Calculated properties

amorphous indium gallium oxide with an atomic In:Ga ratio of 3:1, Ga atom (bonded to 4 O; 3.54 Å from the defect) at an O vacancy (charge +2; the missing O was bonded to 2 In and 1 Ga; nearest metals Ga at 2.1 Å, In at 2.5 Å, In at 2.7 Å, In at 3.1 Å and In at 3.2 Å)
functional: r2SCAN
remark: not checked against measurements; a learned potential made the glass; without the cell's charged background, about 0.2 eV higher per unit of positive charge; with the core hole its sign may differ
initial-state ΔBE(Ga 1s) vs. the Ga mean in the defect-free film: 0.01 eV
initial-state Ga 1s core-level binding energy shift relative to the same atom in the defect-free structure: 0.08 eV

wurtzite GaN with Lu on 33.3% of the cation sites, (0001) film at +2% biaxial strain, one quasi-random Ga32Lu16N48 cell, lowest unconstrained path found for polarization reversal in 48 formula units
functional: LDA
remark: not checked against measurements
ferroelectric switching barrier: 67.7 meV per formula unit